Calculated properties

DFT (PBEsol) predicts that ordered CuGa0.5Al0.5TeSe (C2, No. 5) has a calculated band gap of 0.40 eV. TM predicts that Rb5NaSOTe (P4mm, No. 99) has a mean electron effective mass of 0.42 m_e.